First-principles data

optB88-vdW run on Ru7Co in Fm-3m, under biaxial strain of +1.6% in the (001) plane finished: density of states within about 0.2 eV of the Fermi level = 1.099 states/eV per atom
LDA run on Ti2AuAl in I4/mmm finished: theoretical band gap = 0.00 eV